We ran r²SCAN on Ruddlesden-Popper Ba2SnO4 (I4/mmm) and found that its elongation of the equilibrium crystal shape is 1, its flatness of the minimum-surface-energy crystal shape is 1.6, its largest {hkl} Wulff area fraction is 46 %, its area-averaged γ of the equilibrium crystal shape (ECS) is 0.80 J/m^2, its 5 nm particle formation energy is -2.495 eV per atom and its degree of sphericity of the equilibrium crystal habit is 0.85.

When Nd4Bi3Te (I4/mmm) is calculated with r2SCAN+rVV10, the elongation of the equilibrium crystal shape is 1.02, the flatness of the minimum-surface-energy crystal shape is 1, the area-averaged γ of the equilibrium crystal shape (ECS) is 0.64 J/m^2, the 5 nm particle formation energy is -1.161 eV per atom and the degree of sphericity of the equilibrium crystal habit is 0.81.

When tetragonal DySe2 (P4/nmm, tetragonal) is calculated with r²SCAN, the elongation of the equilibrium crystal shape is 1.13, the flatness of the minimum-surface-energy crystal shape is 1, the area-averaged γ of the equilibrium crystal shape (ECS) is 0.46 J/m^2, the 5 nm particle formation energy is -1.709 eV per atom, the degree of sphericity of the equilibrium crystal habit is 0.87 and the contribution of {001} to the surface area of the equilibrium crystal shape (ECS) is 18 %.

When LaYTeO6 (P321) is calculated with r²SCAN, the elongation of the equilibrium crystal shape is 1, the flatness of the minimum-surface-energy crystal shape is 1.05, the largest {hkl} Wulff area fraction is 70 %, the area-averaged γ of the equilibrium crystal shape (ECS) is 1.13 J/m^2, the 5 nm particle formation energy is -2.636 eV per atom and the degree of sphericity of the equilibrium crystal habit is 0.93.

When Ta3Au2C2 (R-3m) is calculated with r²SCAN, the elongation of the equilibrium crystal shape is 1, the flatness of the minimum-surface-energy crystal shape is 1.59, the largest {hkl} Wulff area fraction is 38 %, the area-averaged γ of the equilibrium crystal shape (ECS) is 1.63 J/m^2, the 5 nm particle formation energy is -0.303 eV per atom and the degree of sphericity of the equilibrium crystal habit is 0.86.

We ran r²SCAN on Zn2SiO4-III (Pnma) and found that its elongation of the equilibrium crystal shape is 1.1, its flatness of the minimum-surface-energy crystal shape is 1.02, its largest {hkl} Wulff area fraction is 47 %, its area-averaged γ of the equilibrium crystal shape (ECS) is 0.86 J/m^2, its 5 nm particle formation energy is -2.155 eV per atom and its degree of sphericity of the equilibrium crystal habit is 0.85.

We ran r²SCAN on monoclinic Li5Se12Ta6 (Cm, monoclinic) and found that its elongation of the equilibrium crystal shape is 1.02, its flatness of the minimum-surface-energy crystal shape is 1.57, its largest {hkl} Wulff area fraction is 37 %, its area-averaged γ of the equilibrium crystal shape (ECS) is 0.47 J/m^2, its 5 nm particle formation energy is -0.996 eV per atom and its degree of sphericity of the equilibrium crystal habit is 0.86.

We ran r²SCAN on tetragonal Co5Ni4 (I4/mmm, tetragonal) and found that its elongation of the equilibrium crystal shape is 1.04, its flatness of the minimum-surface-energy crystal shape is 1, its largest {hkl} Wulff area fraction is 56 %, its area-averaged γ of the equilibrium crystal shape (ECS) is 2.39 J/m^2, its 5 nm particle formation energy is 0.202 eV per atom and its degree of sphericity of the equilibrium crystal habit is 0.94.